First-principles data

With a mean-field microkinetic model on optB88-vdW//rev-vdW-DF2 (worse than guessing on published processes), we obtain for molybdenum deposition on the (110) face of molybdenum via thermal ALD half-cycles of Mo(N(CH₃)₂)4 and (CH₃)₃CNH₂ (doses: 10 Pa for 2 s then 100 Pa for 10 s, with 5 s purges) (remark: this model missed its lab check; the model has no sink for the precursor's carbon, so any that stays limits growth; saturation is unsure, as dense layers rebuild the surface; no growth of Mo, with solid C favoured; that may be false, as this functional puts deposition too far uphill) a net areal density of Mo atoms added per cycle at 100 °C of 0.00 atoms/nm², a net areal density of Mo atoms added per cycle at 200 °C of 0.00 atoms/nm², a net areal density of Mo atoms added per cycle at 300 °C of 0.00 atoms/nm² and a net areal density of Mo atoms added per cycle at 400 °C of 0.00 atoms/nm².